DFT results

formula; symmetry; case; method; remark; result
Y2TiPd9; #123; neutral V_{Y}, 24-atom cell, chemical potentials of the pure elements; HSE; doubtful: it includes the strain energy of another functional's geometry; formation enthalpy 5.7 eV
Sr2SbSnAs; P-1; Si substituting for As, 1 in 6; HSE; -; "calculated largest Eg near the Fermi energy 0.442 eV; calculated HOMO-LUMO energy gap ΔEHL 0.442 eV; net spin magnetization integrated over the cell 1 μB; maximum atom-resolved spin moment 0.207 μB"
stannite Cu2ZnSiS4; I-42m; Ga substituting for Zn, 1 in 4; HSE; doubtful; "net spin magnetization integrated over the cell 0.500 μB; maximum atom-resolved spin moment 0.157 μB"
CoPt2; #139; -; r²SCAN; -; ΔHf -0.2 eV atom⁻¹
Ta2MoPd; P4/mmm; (110) surface, 9.1 Å film; r²SCAN; -; calculated band gap Eg 0.0 eV
ZrPd6Au2; #12; (100) facet, 8.4 Å slab; HSE; -; electron work function 4.7 eV
MnFeCoPd; #99; -; PET-OMat-S (machine-learned potential); "doubtful: it relaxed to a cell whose proportions differ from the given one's by over 8%; without LO-TO splitting"; highest-frequency Γ mode without LO–TO splitting 255 1/cm
Ru2AlGa3; #5; -; HSE03; doubtful: it includes the strain energy of another functional's geometry; energy of mixing ΔE_mix (reference states: RuAl2 and RuGa2, both in space group Fddd) -5.301 meV per atom
K2Rb3AuO2Te; #25; -; GGA-PBEsol; doubtful; me* 0.95 mₑ
La3CrAl3Ge2; #189; -; HSE; -; "DOS within ~0.2 eV of EF 0.260 states/eV per atom; spin polarisation in the vicinity of the Fermi level 2.57 %; maximum atom-resolved spin moment 3.741 μB"
IrSnS4; P2/m; sheet, 1 layer; HSE06+D3(BJ); -; electron work function 6.8 eV
scheelite-type BaWO4; #88; Er_{W}, 1 out of 4; GGA-PBEsol; -; substitution energy E_sub 5.1 eV
NiAu2Sn4; #12; (001) facet, 17.3 Å slab; HSE; -; DOS within ~0.2 eV of EF 0.337 states/eV per atom
Ti4IrCu; -; film, in (110) orientation,, thickness ≈ 8 Å, Li substituted for the outermost Cu; HSE; doubtful; electron work function 3.7 eV
HfMoO5; Pm; -; GGA-PBEsol; -; calculated band gap Eg 1.0 eV
ThPt2; #139; -; GGA-PBEsol; -; DOS within ~0.2 eV of EF 0.319 states/eV per atom
LaY4Al2; #166; (10-11) facet, 9.0 Å slab; HISS; -; electron work function 2.7 eV
CaLaZn; #107; -; r2SCAN+SOC; doubtful: it includes the strain energy of another functional's geometry; ΔHf -0.2 eV atom⁻¹
ZrCu2Ga; P63/mmc; Nb substituting for Zr, 1 in 8; SevenNet-l3i5 (machine-learned potential); -; substitution energy E_sub 1.1 eV
BaRhGe3; #107; (100) facet, 6.8 Å slab; LDA; -; electron work function 3.5 eV
Ir3Ge; #140; Ru_{Ir} (12-fold site), doped with 4.17% ruthenium; MS0; -; DOS within ~0.4 eV of EF 0.629 states/eV per atom
SrPd2Si2; -; film, in (100) orientation,, slab thickness of about 8 Å; HSE; -; calculated band gap Eg 0.0 eV
NaAlP2S6; #43; neutral Al_{Na}, 40-atom cell, chemical potentials of the pure elements; r²SCAN; -; formation enthalpy 3.5 eV
ScTi5Co6; #71; (001) facet, 18.9 Å slab; GGA-PBEsol; -; total magnetic moment per atom 0.1 μ_B/atom